The Ag$_{\mathrm{i}}$ defect in anatase TiO$_2$ was studied in DD-RSH-CAM (remark: a lower state may be missing; this method missed its lab check on levels), where its zero phonon line (hole capture at charge +1) equals 2.51 eV, its relaxation energy (hole capture at charge +1) equals 1.12 eV, its mean phonon energy (hole capture at charge +1) equals 68 meV, its lower bound on the Huang Rhys factor (hole capture at charge +1) equals 16.6, its classical barrier to nonradiative capture (hole capture at charge +1) equals 0.43 eV and its emission peak if radiative (hole capture at charge +1) equals 1.39 eV. gaseous ClNO (name: nitrosyl chloride) was studied in ωB97M-V without VV10//ωB97X-D3(BJ) (remark: not checked against measurements), where its mean static electronic polarizability equals 4.97 Å³. Within LC-ωPBE-D3(BJ)/SMD//B3LYP-D4, In-O bond breaking by HF$_2$⁻(aq) in In$_2$O$_3$ modeled as an In(OH)$_2$(H$_2$O)-OIn(OH)$_2$(H$_2$O) cluster (3 further explicit waters, etchant at 1 mol/L, a path on which the metal first binds the new group) (remark: this method missed its lab check; the change with temperature is unreliable; the metal has fewer neighbors than in many solids, so may react far more easily than its film; the metal may hold too few waters; ωB97M-V's barriers on metals are below measured ones; forms with a further bridge, which can be much lower, were left out) is found to have a log10 of the Eyring rate per bond in s⁻¹ (80 °C, 1 mol/L of etchant) of 8.4. a layer of atomic fluorine adsorbed on the nitrogen-terminated (10$\bar{1}$1) face of ε-TaN (1.12 nm² cell) was studied in rev-vdW-DF2 (remark: not checked against measurements; the surface itself rearranges; at best metastable in rev-vdW-DF2; lies above a mixture of thinner and denser layers in rev-vdW-DF2), where its mean formation energy per adsorbate (16.1 per nm², against F2(g)) equals -3.91 eV.